Simulation summary

GGA-PBEsol gives the B adatom on the (111) surface of copper (space group Fm-3m) (unreconstructed, with the B step (close-packed, with a triangular microfacet), on the vicinal (332) surface with terraces 11.7 Å wide, one B per 7.6 Å of step, with B at the step, bonded to 1 Cu of the step's edge, 1 Cu of the terrace and 2 Cu of the step's foot) a z − z(unrelaxed step edge) of -0.75 Å, a lateral distance from the unrelaxed step edge (positive towards the lower terrace) of 1.63 Å and a nearest B–Cu separation of 1.93 Å. r²SCAN predicts that a Si dangling bond (backed by three Si) near the interface of HfO2 on Si(001) (0.7 Å into the Si from interface 2, the lower (001) face of Si against HfO2, total charge 0, reaction: among the atoms of Si-H + HCl, a step that breaks Si-H, O-H and Hf-Cl and forms Si-Cl, Hf-Cl, Hf-H and H-H) (remark: one path at one site in one model; a more direct path may be much lower; not checked against measurements) has a ΔE_TS relative to a lone neutral passivated DB and HCl gas of 1.14 eV. r2SCAN+rVV10//rev-vdW-DF2 gives CC(O)CHCO adsorbed on the Rh (100) facet (remark: the same calculation in rev-vdW-DF2 missed its lab check) a formation energy taking CH₄(g), H₂O(g) and H₂(g) as reference states of 5.37 eV. rev-vdW-DF2 gives AlHCl₂ adsorbed on Al/Cu-terminated θ-CuAl₂(101) a nearest surface Cu distance from adsorbate Al of 2.39 Å, a shortest aluminum-aluminum bond from adsorbate to surface of 2.77 Å, a nearest surface Al distance from adsorbate Cl of 2.47 Å, a nearest surface Al distance from adsorbate H of 1.76 Å, a maximum Al-Cl bond length within the adsorbate of 2.29 Å and an aluminum–hydrogen bond length in the adsorbate of 1.74 Å. HSE gives silicon at the aluminum position next to titanium at the aluminum position in w-aluminum nitride (charge -1, spin 3/2, about C1 symmetry, nucleus: Al with 4 N at 1.82 to 1.91 Å, 3.32 Å from the atom with the most spin) an e²qQ/h of ²⁷Al of -6.23 MHz, a η of 0.46, a spin density integrated over the atom's Voronoi cell of 0.013 electrons, a s-orbital spin population in the atom's PAW sphere of 0.003 electrons, a net p-electron spin within the atom's projector augmented-wave sphere of 0.003 electrons and a d-orbital spin population in the atom's PAW sphere of 0.002 electrons. r²SCAN predicts that migration of the helium interstitial in iridium monosilicide (space group Pnma) (helium kicking out lattice Si, top saddle of the [010] diffusion path, He next to 4 Si and 6 Ir, host Si pushed off their sites) (remark: rough, from a coarse k-mesh) has a trace of the relaxation volume tensor of 8.4 Å^3. rev-vdW-DF2 predicts that the band of the O-H stretch of weakly hydrogen-bonded OH bonded to Si (the higher in wavenumber of 2 such; 2 modes per cell) at the reacting site before the step O-H* + SiH2I2 → O-SiH2I* + HI on α-cristobalite SiO2(101) with 4.9 single silanols per nm² (1.6 nm² cell) (remark: not checked against measurements) has an infrared intensity per cell for polarization perpendicular to the surface of 6.0 km/mol. BEEF-vdW on rev-vdW-DF2 geometries gives an ordered monolayer of the amine C6H7N (R-NH2 → RNH2*, R = phenyl) on bare β-Ga2O3(010) (remark: this kind of calculation missed its lab check) an energetically most favorable coverage on a per-molecule basis (out of 1.46, 2.91 and 4.37) of 1.46 molecules/nm². DFT-LDA gives Ga-substituted polar orthorhombic ZrO₂ with Ga on 6.25% of cation sites and 1.56% of the O sites vacant to compensate it (in-plane lattice fixed to the polar phase's (001) plane at +3% biaxial strain, most stable orientation of this phase, one Zr₃₀Ga₂O₆₃ special quasirandom structure) (remark: not checked against measurements; the polar phase is strongly distorted) an energy relative to the polar orthorhombic Pca2_1 film of -17.1 meV per formula unit. r2SCAN on PBEsol geometries predicts that V solute substituting for Pt at the 60° dislocation with Burgers vector 1/2⟨110⟩ in platinum (space group Fm-3m) (dislocation with b = 1/2⟨110⟩ lying along ⟨110⟩ in the (111) slip plane, defect–image distance 8.3 Å along the line) (remark: this method missed its lab check in other metals; only the best place tried, as it's hardly bound or is repelled) has a segregation energy to the dislocation, sign chosen so that positive means attraction of 0.00 eV. TASK on r2SCAN+rVV10 geometries gives a polar Pca2_1 ZrO₂(001) slab between the (111) faces of two iridium electrodes shorted together (8 cation layers thick, fcc Ir strained to match the film, abrupt interfaces, single domain, polarization referenced to cubic fluorite) (remark: the same calculation in r2SCAN+rVV10 missed its lab check; the electrode is strained by up to 6.2%; includes any change in the interface's bonding) a Φ_n(P away from electrode) − Φ_n(P toward electrode) of 0.04 eV. r2SCAN on HSE06 geometries gives La on Hf's site next to W on Hf's site in HfZrO4 (space group Pc) (polar orthorhombic phase, Hf and Zr in alternate (001) planes, charge -1, spin 1, about C1 symmetry, nucleus: O with 1 W at 2.07 Å, 1 Hf at 2.14 Å and 1 Zr at 2.15 Å, 2.07 Å from the atom with the most spin) (remark: in a test radical the isotropic part was over 25% off the all-electron value) a ¹⁷O A_iso of -1.99 MHz and an anisotropic part b of the ¹⁷O hyperfine interaction (A∥ = a_iso + 2b) of 1.74 MHz. r2SCAN on r2SCAN+rVV10 geometries predicts that the adsorbed product of the step O-H* + AlMe3 → O-AlMe2* + CH4 on hydroxyl-terminated monoclinic HfO₂ (-111) (terminal OH: 2.3 nm⁻², bridging OH: 2.3 nm⁻², H₂O: 2.3 nm⁻²) (adsorption density 0.76 nm⁻²) (remark: the product may have lower forms) has a ΔE_vac (adsorbate-covered minus adsorbate-free surface) of 0.32 eV. RPBE//rev-vdW-DF2 predicts that the reaction Ni(EtCp)2* + H* → Ni(EtCp)* + EtCpH* on Ni/Si-terminated NiSi(010) (axes b < a < c) (EtCpH: 1-ethylcyclopentadiene) (remark: the path may rise further; may include a sideways shift of the top layer, which this method favours; only an estimate, as no saddle converged) has an activation barrier from reactants adsorbed at infinite separation of 1.55 eV. HSE gives As_Ga near the Al₂O₃/In₀.₅Ga₀.₅As(110) interface (interface 2 (lower In₀.₅Ga₀.₅As (110) vs Al₂O₃), 5.0 Å into In₀.₅Ga₀.₅As, site with 4 As bonds) (remark: one site in one model; this method missed its lab check) a vertical transition level relative to the valence band maximum of In₀.₅Ga₀.₅As, q = +2 → +1 of 0.31 eV, an E_relax after vertical transition (+2 → +1) of 0.20 eV, a vertical transition level relative to the valence band maximum of In₀.₅Ga₀.₅As, q = +1 → +2 of -0.09 eV, an E_relax after vertical transition (+1 → +2) of 0.19 eV and a mass-weighted atomic displacement on charge capture or emission, ΔQ (+2/+1) of 2.6 amu^½ Å. ωB97M-V/SMD//B3LYP-D4 gives the silicon nitride wet-etch step in which aqueous H₃O⁺ breaks the Si-N bond of the model cluster Si(NH₂)₂(OH)-NHSiH₃ by acid hydrolysis (4 additional explicit water molecules, 1 M etchant, associative mechanism) (remark: this method missed its lab check) a reactant complex (RC) electronic energy relative to infinitely separated reactants of -85.4 kJ/mol, an electronic energy of TS1 (Si–O bond formation) relative to the isolated reactants of -74.4 kJ/mol, a ΔE_elec of the first intermediate (adduct) vs. separated reactants of -95.9 kJ/mol, a ΔE_elec of the H-transfer transition state TS2 vs. separated reactants of -83.0 kJ/mol, an electronic energy of the addition intermediate Int2 relative to the separated-reactant asymptote of -81.9 kJ/mol and a relative electronic energy of TS3 (transfer of 2 H, separated reactants = 0) of -83.0 kJ/mol. ωB97M-V//r2SCAN+rVV10 predicts that the reaction Pb* + 2 F* + 2 Ga(NMe2)3(g) → Pb vacancy + Pb(NMe2)2(g) + 2 GaF(NMe2)2(g) at a top Pb atom (originally bonded to 7 F) on (111) crystal plane of beta-phase PbF₂, as a surface (surface area of 1.35 nm² per cell) (remark: r2SCAN+rVV10 missed its lab check on which materials etch; may include a rearrangement of the surface; the vacancy's form may be peculiar to r2SCAN+rVV10) has a ΔE_rxn per atom removed (overall reaction) of 3.29 eV. PBEsol ΔSCF on r2SCAN+rVV10 geometries gives a surface N atom (bonded to 5 Ti, and to Zr of the adsorbate; 0.1 Å above the adsorbate-free surface's top heavy atom) beside the adsorbed product of the step ZrCp(NMe2)3 → Zr(C5H5)(NMe2)2* + NMe2* on clean (100)-oriented TiN surface (adsorption density 0.86 nm⁻²) (remark: its lab check passed, but had no case like this; the program warned about the relaxation's electronic state; the product may have lower forms) a N 1s BE (vs. E_F, one-point calibration to experiment) of 397.71 eV and an E_B(N 1s) − E_B(substrate N 1s) of 0.27 eV. DD-RSH-CAM predicts that Pd on Ti's site in anatase TiO2 (space group I41/amd) has a nearest-neighbour Pd–O distance, charge state -1 of 1.97 Å, a distance of the Pd atom from the lattice site, charge -1 of 0.00 Å, a nearest-neighbour Pd–O distance, charge state -2 of 1.96 Å, a distance of the Pd atom from the lattice site, charge -2 of 0.71 Å, a nearest-neighbour Pd–O distance, charge state -3 of 2.08 Å and a distance of the Pd atom from the lattice site, charge -3 of 0.31 Å. RPBE//r2SCAN+rVV10 gives the reaction Si(SiH3)4(g) → Si(SiH3)3* + SiH3* (dissociative adsorption) at neighbouring atoms of two dimers in one row (bare Si and bare Si) on otherwise hydrogen-covered silicon (001)-(2×1) surface (A = 2.36 nm² per surface cell) (remark: r2SCAN+rVV10 missed its lab check on barriers; a lower path may exist) an activation barrier relative to the adsorbed state of 0.73 eV, a saddle-point energy relative to the separated reactants of 1.20 eV, an E_a,rev of 2.60 eV and an overall kinetic barrier (largest cumulative energy climb between any state and a later one) of 1.20 eV. GGA-PBEsol predicts that vacancy-mediated chromium diffusion on the tantalum sublattice in α-tantalum (path: the lowest for long-range travel) (remark: it may have changed its form; this method missed its lab check) has an E_m at -2% biaxial (110) in-plane strain, most favourable orientation of 1.433 eV. DLPNO-CCSD(T)/CBS//B3LYP-D4 plus ωB97M-V/SMD solvation gives the solution-phase reaction S(O)₂(OH)(OOH) + GeH(SiH₃)₃ → H₂SO₄ + Ge(OH)(SiH₃)₃ (solvent: water) (1 mol dm⁻³ in pure water, undissociated forms, no explicit solvent) (remark: checked against only a few measurements) a Gibbs free energy of reaction at 25 °C of -368.6 kJ/mol. r²SCAN predicts that yttrium at the aluminum position next to an aluminum vacancy defect in alpha-alumina (net charge -3 e) (remark: such values missed their lab check) has an O 1s initial-state CLS (binding-energy scale, perfect-crystal reference) of one atom at a distance of 1.1 Å from the defect centre of -1.36 eV, an O 1s initial-state CLS (binding-energy scale, perfect-crystal reference) of one atom at a distance of 1.8 Å from the defect centre of -1.19 eV, an O 1s initial-state CLS (binding-energy scale, perfect-crystal reference) of one atom at a distance of 2.0 Å from the defect centre of -1.23 eV, an O 1s initial-state CLS (binding-energy scale, perfect-crystal reference) of one atom at a distance of 2.2 Å from the defect centre of -1.14 eV, an O 1s initial-state CLS (binding-energy scale, perfect-crystal reference) of one atom at a distance of 2.4 Å from the defect centre of -1.28 eV and an O 1s initial-state CLS (binding-energy scale, perfect-crystal reference) of one atom at a distance of 2.7 Å from the defect centre of -1.08 eV. r2SCAN ΔSCF on r2SCAN+rVV10 geometries gives a Si atom (bonded to O and 3 C) of intact adsorbed SiMe3(OMe) on bare C54-phase TiSi₂(001) (adsorption density 0.64 nm⁻²) (remark: not checked against measurements; the thin slab distorts; the surface is metastable, as it has a lower form; at best metastable, as a reacted form is lower; a bond of the surface opens) an initial-state part of the Si 2p3/2 shift (relative to Si bonded to O and 3 C in gaseous SiMe3(OMe), after adding the adsorbate-free surface's work function) of 1.36 eV. optB88-vdW//rev-vdW-DF2 predicts that the reaction Mo(N(CH3)2)* → Mo* + N(CH3)2* on Mo/Si-terminated tetragonal MoSi2(110) (remark: the same calculation in rev-vdW-DF2 missed its lab check) has an activation energy from the adsorbed reactant of 0.97 eV. HSE06-D3(BJ)//r2SCAN+rVV10 with a CCSD(T) cluster correction predicts that the etch step (*Ge)2(*GeH)Ge(SH) + HF(g) → (*Ge)2(*GeH)GeF + H2S(g) (HF replacing SH) on slab of Ge(100)-(2×1) with one SH and one H bonded to every dimer, SH lining one side of the row and H the other (reactive Ge, pre-reaction bond lengths S 2.27, Ge 2.45, Ge 2.46, Ge 2.51 Å, 2.27 Å bond broken, 1.28 nm² supercell) (remark: r2SCAN+rVV10 missed its lab check on barriers) has an activation barrier relative to the adsorbed reactants of 1.47 eV, a relative TS energy (separated reactants = 0) of 1.11 eV and an E(TS) − E(adsorbed products) of 1.13 eV. r²SCAN predicts that an In atom (with a share of the trapped electrons; neighbours O at 2.14, 2.15, 2.26 and 2.42 Å; nearest metal In at 2.84 Å; 2.02 Å from the defect) at an O vacancy holding one H (charge -1; as H on metal; the missing O was bonded to 3 In and 1 Zn; nearest metals In at 1.6 Å, In at 2.0 Å, Zn at 2.3 Å, In at 2.7 Å and In at 3.6 Å) in a-In-Zn-O (cation ratio In:Zn = 1:3) (remark: a learned potential made the glass; it may ionize in a larger cell; metals trap two of the electrons, and in HSE06 such forms are almost never as stable as charge +1) has an excess s-electron population in the atomic sphere over that of the same atom in the absence of the defect of 0.11. PBEsol on r2SCAN+rVV10 geometries predicts that a freestanding (001)-oriented HfO₂ thin film 6 cation layers thick, cut from the ferroelectric orthorhombic Pca2_1 phase (polarization along c, 1×2 cell, OH⁻-capped positive face and H⁺-capped negative face with 2 of each per cell, 1 Nb replacing Hf and 1 N replacing O per 52 Å² cell, dopants in the outermost cation layer of the H⁺-capped face) (remark: not checked against measurements) has a solution energy of niobium for host + monoclinic NbON → Nb-doped host + monoclinic HfO₂ of -0.684 eV per Nb. r²SCAN predicts that F substituting for C at an a-type threading edge dislocation (TED) in silicon carbide (space group P6₃mc) (4H polytype, b = 1/3⟨11-20⟩, line direction [0001], slip plane (1-100), lowest-energy core found, defect spacing 10.1 Å along the line) (remark: this method missed its lab check in Si; may not be converged with the cell's size; a better reconstructed core would probably bind less) has a dislocation binding energy for a Fermi level 0.69 eV above the valence band maximum, positive if attractive of 4.98 eV and a dislocation binding energy for a Fermi level 1.38 eV above the valence band maximum, positive if attractive of 5.56 eV. r2SCAN+rVV10//rev-vdW-DF2 predicts that the reaction Al(CH3)2Cl* → Al(CH3)2* + Cl* on Al-terminated Al3Ta(110) precovered with 17.9 Ta per nm² (1.4 nm² cell) (remark: the same calculation in rev-vdW-DF2 missed its lab check on clean surfaces' barriers; a bond is so stretched that an adsorbate may be little more than its pieces; an adsorbed state may be short-lived; it may split as it lands; no saddle was found on the path) has a ΔE_max of the proposed path vs. adsorbed reactant of 0.31 eV. RPBE predicts that BaZrO3 (space group Pm-3m) (cubic perovskite structure, in tension along [111], other stresses relaxed) (remark: the same calculation in r2SCAN missed its lab check; in r2SCAN an instability sets in before the peak) has an ideal tensile strength σ_ideal at the first Cauchy stress maximum of 47.1 GPa. PBE0-D3(BJ)/SMD//B3LYP-D4 gives aqueous Ge-Ge bond oxidation with H₂O₂ as the oxidant in the GeH(GeH₃)(SiH₃)-GeH₃ cluster used to model SiGe (3 additional explicit water molecules, 1 M etchant, single-step oxidation) (remark: this method missed its lab check; the change with temperature is unreliable; another saddle is lower in this method; ωB97M-V's barriers for Ge and SiGe are far above those from measured etch rates) a log₁₀(k_TST/s⁻¹) per bond (80 °C, [etchant] = 1 M) of -13.1.